Computed values

Q: What does DFT-PBEsol give for Au diffusing interstitially in cubic scandium oxide (path: the lowest for long-range travel, charge +1) (remark: a rival form or path lies close; not checked against measurements)?
A: The migration volume (positive if pressure raises the barrier) is 7.0 Å^3, the minimum ∂E$_{m}$/∂ε$_{biax}$ over orientations, (001) plane, tensile strain positive is -116 meV/%, the dE_m/dε for in-plane biaxial strain, (001) plane (ε > 0 in tension, max. over orientations) is -50 meV/%, the minimum strain derivative of the migration barrier over orientations, uniaxial stress along [110] (tensile strain positive) is -143 meV/% and the maximum strain derivative of the migration barrier over orientations, uniaxial stress along [110] (tensile strain positive) is 76 meV/%.

Q: What does DFT (r2SCAN) give for diffusion of O-site Cl via O vacancies in rutile germanium dioxide (path: the lowest for long-range travel, charge +3) (remark: the pair may not be bound; a rival form or path lies close; not checked against measurements)?
A: The migration volume (positive if pressure raises the barrier) is 1.9 Å^3, the strain derivative of the migration barrier for biaxial strain in the (001) plane (tensile positive) is -20 meV/%, the minimum strain derivative of the migration barrier over orientations, uniaxial stress along [100] (tensile strain positive) is -40 meV/% and the maximum strain derivative of the migration barrier over orientations, uniaxial stress along [100] (tensile strain positive) is 30 meV/%.

Task: estimate the hybrid DFT (HSE06) result for Pt migration by the interstitial mechanism in wurtzite ZnO [P63mc] (path: the lowest for long-range travel within one plane, charge +1) (remark: a rival form or path lies close; not checked against measurements).
Answer: migration volume (positive if pressure raises the barrier) -1.3 Å^3

Task: estimate the DFT-PBEsol result for Sn diffusing interstitially in boron nitride [F$\bar{4}$3m, no. 216] (path: the lowest for long-range travel, charge +2) (remark: a rival form or path lies close; not checked against measurements).
Answer: migration volume (positive if pressure raises the barrier) 1.7 Å^3, minimum ∂E$_{m}$/∂ε$_{biax}$ over orientations, (001) plane, tensile strain positive -151 meV/%, dE_m/dε for in-plane biaxial strain, (001) plane (ε > 0 in tension, max. over orientations) -12 meV/%, minimum strain derivative of the migration barrier over orientations, uniaxial stress along [110] (tensile strain positive) -374 meV/% and maximum strain derivative of the migration barrier over orientations, uniaxial stress along [110] (tensile strain positive) 351 meV/%

Q: What does DFT-PBEsol give for As diffusing interstitially in rhombohedral perovskite lanthanum aluminate (path: the lowest for long-range travel, charge -1) (remark: rough, as the host's stress is far from linear; depends on the cell's size; a rival form or path lies close; not checked against measurements)?
A: The migration volume (positive if pressure raises the barrier) is 7.2 Å^3, the strain derivative of the migration barrier for biaxial strain in the (001) plane (tensile positive) is -80 meV/%, the minimum strain derivative of the migration barrier over orientations, uniaxial stress along [100] (tensile strain positive) is -171 meV/% and the maximum strain derivative of the migration barrier over orientations, uniaxial stress along [100] (tensile strain positive) is 71 meV/%.

Q: What does DFT-PBEsol give for Cr diffusing interstitially in anatase (titanium dioxide) (path: the lowest for long-range travel, charge +3) (remark: a rival form or path lies close; not checked against measurements)?
A: The migration volume (positive if pressure raises the barrier) is -0.2 Å^3.

Q: What does RPBE give for diffusion of W-site Mo via W vacancies in tungsten (path: the lowest for long-range travel) (remark: a rival form or path lies close; the same calculation in PBEsol missed its lab check)?
A: The migration volume (positive if pressure raises the barrier) is 0.8 Å^3, the minimum ∂E$_{m}$/∂ε$_{biax}$ over orientations, (110) plane, tensile strain positive is -71 meV/%, the dE_m/dε for in-plane biaxial strain, (110) plane (ε > 0 in tension, max. over orientations) is 36 meV/% and the strain sensitivity of the diffusion (migration) barrier, ∂E$_{m}$/∂ε, uniaxial stress along [100], tension positive is -7 meV/%.